Simulation summary

As<sub>2</sub>BaSrZn in P3m1 by DFT (PBEsol) -> G<sub>Hill</sub> 22.01 GPa, Young's modulus E in the Hill approximation 55.60 GPa, elastic stiffness constant C<sub>11</sub> 78.17 GPa, elastic stiffness constant C<sub>12</sub> 34.60 GPa, elastic stiffness constant C<sub>13</sub> 26.08 GPa, elastic stiffness constant C<sub>33</sub> 42.77 GPa